Simulation summary

| Crystal | Space group | System | Method | Remark | Result |
|---|---|---|---|---|---|
| K2BaAg2(CN)4 | I-4m2 | - | HSE | - | computed E_gap 0.61 eV |
| Nb4O5 | I-4m2 | - | r²SCAN | - | mass per unit volume 6.77 g cm⁻³; cohesive energy per atom 6.81 eV per atom; electronic density of states at the Fermi level N(E_F) 0.23 per eV per atom |
| LuPtIn | P-62m | - | r²SCAN | - | volume 20.8 Å³ per atom |
| Eu3Pb | Pm-3m | - | r²SCAN | - | mass per unit volume 8.34 g cm⁻³; energy above the convex hull of competing phases 34 meV/atom; cohesive energy per atom 2.82 eV per atom; electronic density of states at the Fermi level N(E_F) 0.60 per eV per atom |
| SrRu2O6 | P-31m | - | r²SCAN | - | magnetization M 0.00 μB per atom |
| (POCl3)2(Cl2) | P-1 | - | PBE+D3 | - | magnetization M 0.00 μB per atom |
| Hg2SnSe4 | P-42m | - | r2SCAN+rVV10 | - | formation energy from the elements -0.30 eV per atom |
| V2SiO4 | Fd-3m | - | GGA-PBE | - | site magnetic moment (max.) 2.24 μ_B; saturation magnetic polarisation J_s 0.96 T |
| ordered Ba0.5Ca0.5MnO3 | P-62c | - | r²SCAN | - | magnetization M 0.00 μB per atom |
| CoRh2Se4 | Fd-3m | transition: Néel | r2SCAN+rVV10 fit to orders | - | Curie–Weiss temperature Θ_CW from exchange parameters fitted to magnetic orderings -668 K; spin-wave bandwidth (total-energy mapping method) 86 meV; magnon velocity v_m by energy-mapping analysis 47.1 km/s |
| Ca4FeO5 | R-3m | - | r²SCAN | the magnetic order is undecided | magnetization M 0.40 μB per atom |
| Co2NiPdN | P4/mmm | - | GGA-PBE | - | mass per unit volume 8.97 g cm⁻³; energy above the convex hull of competing phases 38 meV/atom; cohesive energy per atom 4.73 eV per atom; electronic density of states at the Fermi level N(E_F) 1.27 per eV per atom |
| CaCrO3 | Pnma | - | HSE | - | computed E_gap 2.06 eV |
| BaSrNCl | R-3m | - | G0W0 with the Bethe-Salpeter equation (from r2SCAN) | - | computed G0W0+BSE optical gap 2.33 eV; lowest direct excitonic transition energy from G₀W₀ and the Bethe–Salpeter equation 2.33 eV; computed electron–hole binding energy counted in the optical gap E_opt 0.39 eV |
| CaIr4B4 | P42/n | - | r²SCAN | - | formation energy from the elements -0.55 eV per atom |
| RbMn3CrO8 | P-3m1 | - | r2SCAN+rVV10 | - | bulk modulus B_0 59 GPa |